DFT results

Within PET-MAD, Zr7B10N2 (R-3m) (temperature: 1200) is found to have a linear thermal expansivity α averaged over 300–1200 K in MD with a foundation potential of 8.4 ppm/K and a thermal expansion anisotropy (max − min over the cell axes) from 300 K to 1200 K in MD with a universal interatomic potential of 0.8 ppm/K.